We ran HSE06 + spin-orbit coupling on valence-band holes in cristobalite-type GeO2 (P41212) and found that its peak thermoelectric power factor per relaxation time at 300 K is 7.4 ×10¹⁰ W/(m K² s), its peak thermoelectric power factor per relaxation time at 600 K is 17 ×10¹⁰ W/(m K² s) and its peak thermoelectric power factor per relaxation time at 900 K is 20 ×10¹⁰ W/(m K² s).

We ran DFT (r2SCAN) on BaB12H12 (P31c) and found that its largest longitudinal component of the piezoelectric stress tensor in any direction is 0.07 C/m2, its maximum longitudinal piezoelectric strain constant is 4.5 pC/N, its largest shear piezoelectric strain coefficient is 8.9 pC/N, its absolute value of the hydrostatic piezoelectric modulus dh is 0.1 pC/N, its largest longitudinal piezoelectric voltage constant is 115 mV m/N and its (k_t²)_max is 0.4 %.

When CuB2F8 (C2/m) is calculated with r2SCAN+rVV10, the F_vib(50 K) is 82 meV per atom, the F_vib(100 K) is 79 meV per atom, the F_vib(200 K) is 67 meV per atom, the F_vib(298 K) is 49 meV per atom, the F_vib(600 K) is -41 meV per atom and the F_vib(1000 K) is -213 meV per atom.

We ran r2SCAN + spin-orbit coupling on electron transport in Bi2Mg2Yb (P-3m1) (remark: The undoped crystal's own electrons and holes change the coefficient by 10 μV/K or more up to 10²⁰ per cm³ at 300 K, up to 10²⁰ at 600 K and up to 10²¹ at 900 K, and the second set's often at heavier doping and lower temperature too. Those values hang on the overlap, and on giving electrons and holes the same relaxation time. r2SCAN can close a real gap) and found that its peak thermoelectric power factor per relaxation time at 300 K is 11 ×10¹⁰ W/(m K² s), its peak thermoelectric power factor per relaxation time at 600 K is 37 ×10¹⁰ W/(m K² s) and its peak thermoelectric power factor per relaxation time at 900 K is 66 ×10¹⁰ W/(m K² s).

We ran r2SCAN and r2SCAN+rVV10 on chalcopyrite Ga2SbAs and found that its εs is 15.1.

When HfY2O5 (Cmcm) (temperature: 300 K) is calculated with DFT (r2SCAN), the κph ∥ a is 11 W m⁻¹ K⁻¹, the b-axis lattice thermal conductivity is 7.3 W m⁻¹ K⁻¹ and the κL,c is 12 W m⁻¹ K⁻¹.

When CsVI3 (P63/mmc) is calculated with r2SCAN+U+rVV10, the highest phonon frequency ω_max is 212 cm^-1, the frequency of the highest longitudinal optical (LO) mode at the Γ point is 211 cm^-1, the centroid of the phonon DOS is 90 cm^-1, the θD (from mean phonon frequency) is 172 K, the largest gap in the vibrational density of states (VDOS) is 55 cm^-1 and the phonon zero-point energy EZP is 16.7 meV per atom.

We ran HSE06 + spin-orbit coupling on holes in MgF2 (Pbcn) (remark: The holes are so heavy that they may hop rather than move in bands, which the calculation assumes) and found that its peak thermoelectric power factor per relaxation time at 300 K is 18 ×10¹⁰ W/(m K² s), its peak thermoelectric power factor per relaxation time at 600 K is 27 ×10¹⁰ W/(m K² s) and its peak thermoelectric power factor per relaxation time at 900 K is 29 ×10¹⁰ W/(m K² s).